DFT results

A neutral O vacancy in NiHf(BO3)2 (R-3) (O-rich) was studied in r²SCANh, where its formation energy equals 6.77 eV.